First-principles data

We ran HSE06 on r²SCAN geometries on a Zn atom (bonded to 4 O; 3.30 Å from the defect) at an O vacancy holding two H (charge 0; as two H on metals; the missing O was bonded to 2 In and 2 Zn; nearest metals In at 2.0 Å, Zn at 2.2 Å, In at 2.3 Å, Zn at 2.5 Å and Zn at 3.5 Å) in InGaZnO$_{4}$ (amorphous, low density, 5.53 g/cm³) (remark: such values missed their lab check; a learned potential made the glass) and found that its nuclear quadrupole coupling constant C_Q of ⁶⁷Zn is -11.1 MHz.